First-principles data

a free-standing (112) film of 6 cation layers cut from tetragonal (P42/nmc) ZrO2, indexed on a 3.6 × 3.6 × 5.2 Å cell, bare, held to its symmetry | r2SCAN+rVV10 (remark: the same calculation in HSE06 missed its lab check; keeps its phase only while its symmetry is held; the k-mesh can miss a band edge) | ionisation energy (from the bulk band edge, mean of both faces) 6.30 eV
M-phase (P21/c) Hf₀.₅Zr₀.₅O₂ (011) film with 8 layers of metal ions and vacuum on both sides, Hf/Zr in alternate layers, double-sided adsorption, 2 H₂O per side, cell area 38 Å² | one-shot HSE06 on r2SCAN+rVV10 orbitals and geometries (remark: not checked against measurements; sensitive to the arrangement of H; the k-mesh can miss a band edge) | ionisation energy (face with the higher vacuum level) 7.60 eV | ionisation energy (face with the lower vacuum level) 7.48 eV | electron affinity (face with the higher vacuum level) 2.02 eV | electron affinity (face with the lower vacuum level) 1.89 eV | calculated band gap (counting any surface states) 5.58 eV
t-HfO₂ (110) slab in vacuum (P42/nmc, 6 cation layers), hkl for a 3.6 × 3.6 × 5.2 Å cell, 1×2 in-plane cell, bare, symmetry enforced | HSE06 on r2SCAN+rVV10 geometries (remark: not checked against measurements; keeps its phase only while its symmetry is held; the k-mesh can miss a band edge) | ionisation energy (mean of both faces) 8.86 eV | electron affinity (mean of both faces) 3.54 eV | calculated band gap (counting any surface states) 5.31 eV